amorphous indium zinc oxide with an atomic In:Zn ratio of 2:1, O atom (bonded to 3 In; to 2 In and 1 Zn without the defect; 3.57 Å from the defect) at an O vacancy holding one H (charge +1; as H on metal; the missing O was bonded to 3 In and 1 Zn; nearest metals In at 2.3 Å, In at 2.4 Å, In at 2.4 Å, Zn at 2.7 Å and In at 2.9 Å)
functional: HSE06 on r2SCAN geometries
remark: such values missed their lab check; a learned potential made the glass; the structure isn't a minimum in HSE06; includes a lasting rearrangement of the glass; the sign means little, as η is near 1
quadrupole coupling C_Q of ¹⁷O: 4.20 MHz

reaction SiH2Cl2* → SiH2Cl* + Cl* on Si-terminated NiSi2(111) precovered with 1.7 PF3 per nm², surface cell area 1.15 nm²
functional: rev-vdW-DF2
remark: not checked against measurements; an adsorbed state may be short-lived
reaction energy (each species adsorbed separately): -1.03 eV

a regular Si-Si bond with added O near the interface of SiO2 on relaxed Si0.25Ge0.75(001), 0.7 Å into the Si0.25Ge0.75 from interface 2
functional: HISS
remark: one site in one model; not checked against measurements
binding energy (positive if bound) relative to a free O atom (charge 0 before and after): 7.00 eV
binding energy (positive if bound) relative to a free O atom (Fermi level at the VBM of Si0.25Ge0.75): 7.00 eV
binding energy (positive if bound) relative to a free O atom (Fermi level at mid-gap of Si0.25Ge0.75): 7.00 eV
binding energy (positive if bound) relative to a free O atom (Fermi level at the CBM of Si0.25Ge0.75): 7.00 eV

gas-phase protolysis Rh(CH2CHCHCH2)Cp + CH3C(O)OH → Rh(CH2CHCHCH2)(CH3C(O)O) + CpH
functional: ωB97M-V//ωB97X-D3(BJ)
Eckart tunneling factor at the highest transition state (100 °C): 3.9
Eckart tunneling factor at the highest transition state (200 °C): 2.3
Eckart tunneling factor at the highest transition state (300 °C): 1.8
Eckart tunneling factor at the highest transition state (400 °C): 1.5